| formula | symmetry | system | method | remark | result |
|---|---|---|---|---|---|
| Ca2VO3 | Immm | - | HLE16 | doubtful | directionally averaged hole effective mass (harmonic mean) 9.073 m0 |
| TiIrRuAl6 | P4mm | - | r²SCAN | - | cell volume per atom 17.7 Å³ per atom |
| ordered NbGa0.5Al1.5 | R-3m | - | HSE06 | - | lowest optical phonon frequency at Γ (imaginary shown as negative) 92.85 cm⁻¹ |
| In3Al2P5 | I-4m2 | - | PBEsol | - | formation energy per atom -0.34 eV atom⁻¹ |
| MgCdIn4O8 | F-43m | - | GW (G0W0@r2SCAN) | - | calculated electronic band gap 2.94 eV |
| MgK2ZnH5F | I4mm | - | PET-MAD-S 1.6 (machine-learned potential) | - | cell volume per atom 12.2 Å³ per atom |
| ZrTaTi2 | Fm-3m | - | TM | - | density of states within about 0.2 eV of the Fermi energy 2.062 states/eV per atom; average band velocity magnitude at E_F 2.873 10⁵ m/s |
| V3S5Se | P3m1 | - | HSE06+D3(BJ) | - | cell volume per atom 16.6 Å³ per atom |
| RbKAlF5 | Pmmm | - | PBEsol | doubtful | directionally averaged hole effective mass (harmonic mean) 4.514 m0 |
| PbZn3S2Se2 | Pm | - | HISS | - | electron effective mass 0.50 m0 |
| TiWAl | I4mm | - | SevenNet-l3i5 (machine-learned potential) | doubtful: it relaxed to a cell whose proportions differ from the given one's by over 8% | lowest optical phonon frequency at Γ (imaginary shown as negative) 163.0 cm⁻¹ |
| ZrHf2SSe5 | P3m1 | under uniaxial strain of -1.5% in the [11-20] direction, other dimensions fixed | HSE06 | - | calculated minimum direct energy gap 1.533 eV |
| KTlCu4Nb2S8 | Pm | - | r²SCAN | - | calculated minimum direct energy gap 1.772 eV |
| ordered Sn0.5Ge0.5 | Imm2 | - | LDA | - | lowest optical phonon frequency at Γ (imaginary shown as negative) 37.81 cm⁻¹ |
| AgCu2AuSn2 | I4mm | +1.8% shear deformation between [110] and [001] | HSE06 | - | density of states within about 0.2 eV of the Fermi energy 0.274 states/eV per atom; energy difference ΔE with respect to the unstrained lattice 0.168 meV atom⁻¹; τ 0.206 GPa |
| La2Ge2Te | R-3m | - | PET-OMat-S (machine-learned potential) | - | c44 34.25 GPa; isotropic Poisson ratio (VRH) 0.368; longitudinal sound speed in the polycrystalline material 3.385 km s⁻¹; polycrystalline transverse sound velocity 1.549 km s⁻¹; θ_D from the mean sound velocity 170.4 K |
| LuSc3S4F4 | I4mm | (110) in-plane biaxial strain of +2.25%, no out-of-plane cell relaxation | r²SCAN | - | lowest optical phonon frequency at Γ (imaginary shown as negative) 55.49 cm⁻¹ |
| Ta3MnRh4 | I4/mmm | - | r²SCAN | - | net magnetization 0.44 μB per atom |
| HfZrNiS4 | Cm | +1% (001) biaxial strain | PBEsol | - | lowest optical phonon frequency at Γ (imaginary shown as negative) 99.23 cm⁻¹ |
| Si7C | P-4m2 | -0.5% (001) biaxial strain | r²SCAN | doubtful: the average over energy may be far from the value at the Fermi level itself, and can even change the other way | density of states within about 0.2 eV of the Fermi energy 0.026 states/eV per atom |
| NaInF2Cl2 | P4/mmm | - | HSE06+BSE | - | median of the energy distribution of optical transitions 8.025 eV |
| NiAlGe | F-43m | at 8 GPa | LDA | without LO-TO splitting | highest-frequency Γ mode without LO–TO splitting 321 cm⁻¹ |
| HfZrGe2As2 | P4mm | - | PBEsol | - | B_0 124 GPa |
| Ga2Al5P4Sb3 | R3m | +3% (11-20) biaxial strain | SevenNet-l3i5 (machine-learned potential) | - | energy difference ΔE with respect to the unstrained lattice 15.42 meV atom⁻¹; average in-plane stress (tensile positive) 3.255 GPa |